DFT results

At the r²SCAN+rVV10 level, a (100)-oriented surface of Sn2OF2 (space group C2/m) (Sn termination above 2 F) shows an outward displacement of the outermost Sn atoms relative to the slab centre of -0.21 Å. According to r²SCAN, a (021)-oriented surface of C49 HfSi2 (space group Cmcm) (Si termination above Si and Hf) has an outward displacement of the outermost Si atoms relative to the slab centre of 0.01 Å. According to r²SCAN, a (110)-oriented surface of CdSO4 (space group Cmcm) (O termination above S and 2 O) has an outward displacement of the outermost O atoms relative to the slab centre of -0.18 Å. According to r²SCAN, a (10-10)-oriented surface of SnGe (space group P63mc) (SnGe termination above SnGe) has an outward displacement of the outermost Sn atoms relative to the slab centre of -0.55 Å and an outward displacement of the outermost Ge atoms relative to the slab centre of 0.32 Å. According to r²SCAN, a (101)-oriented surface of La2MoO6 (space group I41/acd) (O termination above a half-occupied layer of O, La and Mo) has an outward displacement of the outermost O atoms relative to the slab centre of -0.09 Å. At the r²SCAN level, a (010)-oriented surface of LaC6N9 (space group Cmcm) (N termination above 2 C) shows an outward displacement of the outermost N atoms relative to the slab centre of -0.08 Å. According to r²SCAN, a (10-1)-oriented surface of SrRuF6 (space group P-1) (F termination above F and F) has an outward displacement of the outermost F atoms relative to the slab centre of -0.12 Å. According to r²SCAN+rVV10, a (10-1)-oriented surface of Ba2GaBiP (space group P21/m) (Bi termination above Ba) has an outward displacement of the outermost Bi atoms relative to the slab centre of -0.07 Å. At the r²SCAN level, the (10-10) surface of LaPdAs (space group P63/mmc) (ending in PdAs over 2 La) shows an outward displacement of the outermost Pd atoms relative to the slab centre of -0.36 Å and an outward displacement of the outermost As atoms relative to the slab centre of -0.06 Å. At the r²SCAN level, a (101)-oriented surface of Ni4Ir3 (space group I4/mmm) (a half-occupied layer of Ni termination above a half-occupied layer of Ir, a half-occupied layer of Ni, Ir, Ni and Ni) shows an outward displacement of the outermost Ni atoms relative to the slab centre of -0.27 Å. According to r²SCAN, a (10-11)-oriented surface of PbSb2O6-type CaSb2O6 (O termination above O and Sb) has an outward displacement of the outermost O atoms relative to the slab centre of -0.05 Å. According to r²SCAN, the (0001) surface of Ba4Nb2O9 (space group P63/m) (ending in half a plane of Ba over 3 O) has an outward displacement of the outermost Ba atoms relative to the slab centre of -0.31 Å. According to r²SCAN+rVV10, a (01-13)-oriented surface of Sb2Te3 (space group P-3m1) (Te termination above Sb) has an outward displacement of the outermost Te atoms relative to the slab centre of -0.09 Å. According to r²SCAN, a (101)-oriented surface of CeAu4Cd2 (space group I4/mmm) (a half-occupied layer of Ce termination above Cd) has an outward displacement of the outermost Ce atoms relative to the slab centre of -0.40 Å. At the r²SCAN level, a (100)-oriented surface of RbInP2O7 (space group P21/c) (O termination above O and PO) shows an outward displacement of the outermost O atoms relative to the slab centre of -0.15 Å. According to r²SCAN, a (100)-oriented surface of Ba4Sn3O10 (space group Cmce) (a half-occupied layer of O termination above 2 O and Ba4Sn3O4) has an outward displacement of the outermost O atoms relative to the slab centre of -0.42 Å. At the r²SCAN level, a (103)-oriented surface of tetragonal BaNi2As2 (space group I4/mmm) (Ni termination above As) shows an outward displacement of the outermost Ni atoms relative to the slab centre of -0.54 Å. At the r²SCAN level, a (110)-oriented surface of VP4 (space group C2/c) (a half-occupied layer of P termination above P) shows an outward displacement of the outermost P atoms relative to the slab centre of -0.64 Å. At the r²SCAN level, a (20-1)-oriented surface of Sr2Sb2O2S3 (space group C2/m) (S termination above Sb) shows an outward displacement of the outermost S atoms relative to the slab centre of -0.08 Å. At the r²SCAN level, a (001)-oriented surface of Ta2S (space group Pbcm) (a half-occupied layer of S termination above Ta) shows an outward displacement of the outermost S atoms relative to the slab centre of -0.10 Å. According to r²SCAN+rVV10, a (011)-oriented surface of BaIn2Te2S2 (space group Cccm) (Te termination above S) has an outward displacement of the outermost Te atoms relative to the slab centre of 0.22 Å. According to r²SCAN, a (100)-oriented surface of Ti5Te4 (space group I4/m) (Te termination above Ti) has an outward displacement of the outermost Te atoms relative to the slab centre of -0.01 Å. According to r²SCAN, a (100)-oriented surface of GdRh2 (space group Fd-3m) (a half-occupied layer of Gd termination above 2 Rh) has an outward displacement of the outermost Gd atoms relative to the slab centre of -0.23 Å. According to r²SCAN+rVV10, the (100) surface of Ca2GeS4 (space group Pnma) (ending in Ca over 2 S) has an outward displacement of the outermost Ca atoms relative to the slab centre of -1.28 Å. At the r²SCAN+rVV10 level, a (010)-oriented surface of C8H10Cl2MnN4O2 (space group C2/c) (2 Cl termination above 4 H (out of C2H4N2), 2 H, 2 O (out of MnC2H2O2), MnC2H2 (out of MnC2H2O2), C2N2 (out of C2H4N2) and 2 C) shows an outward displacement of the outermost Cl atoms relative to the slab centre of -0.10 Å. At the r²SCAN level, a (100)-oriented surface of MoSb2O6 (space group P-1) (Sb termination above O and O) shows an outward displacement of the outermost Sb atoms relative to the slab centre of -0.45 Å. According to r²SCAN, a (100)-oriented surface of CsTbP4O12 (space group P21) (O termination above O and P) has an outward displacement of the outermost O atoms relative to the slab centre of 0.17 Å. According to r²SCAN+rVV10, a (010)-oriented surface of C6H10Cu2N20 (space group P21/c) (H termination above NH2) has an outward displacement of the outermost H atoms relative to the slab centre of -0.72 Å. At the r²SCAN level, the (100) surface of EuRhSi3 (space group I4mm) (ending in EuRhSi3 over EuRhSi3) shows an outward displacement of the outermost Eu atoms relative to the slab centre of -0.03 Å and an outward displacement of the outermost Rh atoms relative to the slab centre of -0.05 Å. At the r²SCAN level, a (110)-oriented surface of Sr11In3Ga4 (space group Fm-3m) (2 In termination above 2 Sr and 4 Sr) shows an outward displacement of the outermost In atoms relative to the slab centre of -0.64 Å. At the r²SCAN+U level, a (110)-oriented surface of FeAlF5 (space group Immm) (a half-occupied layer of F termination above F and FeAlF2) shows an outward displacement of the outermost F atoms relative to the slab centre of -0.26 Å. According to r²SCAN, a (210)-oriented surface of Y3ZnN (space group Pm-3m) (a half-occupied layer of YZn termination above Y2N) has an outward displacement of the outermost Zn atoms relative to the slab centre of -0.53 Å and an outward displacement of the outermost Y atoms relative to the slab centre of -0.20 Å.